Simulation summary

Crystal; Case; Method; Remark; Segregation energy at the most favourable site relative to the corresponding bulk NiAl site, negative if bound [eV]
symmetric Σ5 [001] tilt grain boundary on the (310) plane of CsCl-type NiAl containing S in place of Ni; 1.29 solute atoms per nm²; PBEsol; not checked against measurements; -1.69